[DFT-PBE] rhombohedral ScIn3O6 [#146], Sc_In^× (site 2 of 3), cell size N_atoms = 30: average outward displacement of the defect's nearest neighbors = -0.059 Å, largest displacement of a host atom = 0.073 Å